| compound | system | functional | remark | log10 of net reaction events per site per second at 150 °C, disregarding competing reactions | log10 of net reaction events per site per second at 250 °C, disregarding competing reactions | log10 of net reaction events per site per second at 350 °C, disregarding competing reactions | log10 of net reaction events per site per second at 450 °C, disregarding competing reactions |
|---|---|---|---|---|---|---|---|
| dried amorphous SiO2, with strained, exposed Si and 1.4 free OH per nm² | reaction SiHCl3 → SiHCl2* + Cl* (opening one of the surface's Si-O bonds), 1.45 nm² cell, gas at 10 Pa | transition-state theory on optB88-vdW//r2SCAN+rVV10 | r2SCAN+rVV10 missed its lab check on sticking probabilities; one patch of a glass that a learned potential made; the product can fall back, so it assumes a further step that takes 1 s; the slab has a lower form | 2.1 | 0.1 | -1.9 | -3.5 |